Computed values

Compound; Space group; Case; Theory; Remark; Result
Ti2MoAl; Fm-3m; -; LDA; doubtful: the average over energy may be far from the value at the Fermi level itself, and can even change the other way; density of states within about 0.4 eV of the Fermi level 0.669 states/eV per atom
Si₅C₃; Pm; V_Si[0] (site 2 of 5), 32-site supercell; PBEsol+D3(BJ); -; density of states within about 0.4 eV of the Fermi level 0.193 states/eV per atom
NbTa₂TiC₄; P2/m; -; r²SCAN; -; density of states within about 0.4 eV of the Fermi level 0.305 states/eV per atom
molybdenum; -; Mn_Mo, substitution level 1/32; PBE; -; "density of states within about 0.4 eV of the Fermi level 0.683 states/eV per atom; spin polarisation near the Fermi level 7.97 %; net spin moment of the cell 2.645 μB; largest spin moment on one atom 2.600 μB"
TaSiC₂; P3m1; V_Si[0], 36-site supercell; PBEsol; -; density of states within about 0.4 eV of the Fermi level 0.331 states/eV per atom
TlCu₂Te₂; I4/mmm; Tl_Te[0], 25-site supercell; BLYP; -; density of states within about 0.4 eV of the Fermi level 0.381 states/eV per atom
C15 Ni₂Zr; -; -; LDA; -; density of states within about 0.4 eV of the Fermi level 1.017 states/eV per atom
IrAl; P3m1; neutral Ir vacancy (site 1 of 4), under -3% of biaxial strain in the (0001) plane, 32-atom cell; BLYP; -; density of states within about 0.4 eV of the Fermi level 0.517 states/eV per atom
Si₂CGe; R3m; B_C, substitution level 1/7; PBEsol; -; density of states within about 0.4 eV of the Fermi level 0.181 states/eV per atom
simple cubic germanium; Pm3̄m; -; PBE; -; density of states within about 0.4 eV of the Fermi level 0.479 states/eV per atom
YB2C2; C2/m; neutral C vacancy, 30-atom cell; r²SCAN; -; density of states within about 0.4 eV of the Fermi level 0.168 states/eV per atom
VZrC₂; P4/mmm; Vac_C[0] (next to 2 V and 4 Zr), 32-atom simulation cell, +1.5% equibiaxial strain parallel to (001); r²SCAN; -; density of states within about 0.4 eV of the Fermi level 0.425 states/eV per atom
ordered HfTe₁.₅S₁.₅; -; Se_S (next to 2 Hf and 2 Te) in a sheet, Se doping level: 8.33%; PBE; -; density of states within about 0.4 eV of the Fermi level 0.162 states/eV per atom
TiWTe₄; -; two-dimensional (2D) nanosheet; PBE; -; density of states within about 0.4 eV of the Fermi level 0.718 states/eV per atom
VTiO₄; Cmmm; Vac_O[0] (next to 1 Ti and 2 V), 24-site supercell; AM05; -; "density of states within about 0.4 eV of the Fermi level 0.443 states/eV per atom; spin polarisation near the Fermi level 72.66 %; net spin moment of the cell 5.969 μB; largest spin moment on one atom 1.301 μB"
Sn₂CGe; R3m; V_Ge[0], 28-site supercell; PBEsol; -; density of states within about 0.4 eV of the Fermi level 0.214 states/eV per atom
Si₄Ge₃C; P4̄3m; Mg_Si, substitution level 1/16; AM05; -; density of states within about 0.4 eV of the Fermi level 0.198 states/eV per atom
NbHfGe₂O₈; P422; -; PBEsol; -; density of states within about 0.4 eV of the Fermi level 0.198 states/eV per atom
In₄CuAg; I422; Ge_In, Ge doping level: 6.25%; r²SCAN; -; density of states within about 0.4 eV of the Fermi level 0.335 states/eV per atom
GaAlNP; Pmm2; O substituting for P, 12.5% O; r²SCAN; -; density of states within about 0.4 eV of the Fermi level 0.071 states/eV per atom
Ga₈P₅N₃; I4/mmm; -; PBE; -; density of states within about 0.4 eV of the Fermi level 0.392 states/eV per atom
MoTiCS; P6̄m2; -; RPBE; -; density of states within about 0.4 eV of the Fermi level 0.496 states/eV per atom
rock-salt indium phosphide; -; Pb_In, substitution level 1/16; PBEsol; doubtful; density of states within about 0.4 eV of the Fermi level 0.469 states/eV per atom
Sn2S2SeTe; P3m1; neutral H interstitial, 36-atom cell; r2SCAN+rVV10; -; density of states within about 0.4 eV of the Fermi level 0.220 states/eV per atom
WTaGeSi₃; Amm2; -; PBE; -; density of states within about 0.4 eV of the Fermi level 0.263 states/eV per atom
W3Mo2Si10; C2/m; -; r²SCAN; -; density of states within about 0.4 eV of the Fermi level 0.098 states/eV per atom
KMnAs; P4/nmm; neutral K vacancy, 24-atom cell; PBE; -; "density of states within about 0.4 eV of the Fermi level 0.228 states/eV per atom; net spin moment of the cell 0.001 μB; largest spin moment on one atom 3.776 μB"
Hf2Zr2TiN5; R3m; Sn substituting for Hf (site 2 of 2), 1 in 8; r2SCAN+rVV10; -; density of states within about 0.4 eV of the Fermi level 0.329 states/eV per atom
zirconium nitride; P6₃/mmc; +0.8% biaxial strain in the (0001) plane; vdW-DF-C09; -; density of states within about 0.4 eV of the Fermi level 0.255 states/eV per atom
Co2NiSi6; P-3m1; neutral H interstitial, 36-atom cell; PBE; -; density of states within about 0.4 eV of the Fermi level 0.208 states/eV per atom
LaB₄C₂; P4/mmm; B_C[0], 28-site supercell; PBEsol; -; density of states within about 0.4 eV of the Fermi level 0.254 states/eV per atom
TiScN₂; P4/mmm; Al_Sc, substitution level 1/8; PBEsol; -; density of states within about 0.4 eV of the Fermi level 0.275 states/eV per atom